DFT results

1. InK$_3$P$_2$ in #72: r²SCAN+rVV10 calculated band gap 1.24 eV
2. Li$_4$Na$_5$S$_{12}$Ta$_3$ in #13: GW (G0W0 from r²SCAN) calculated band gap 3.01 eV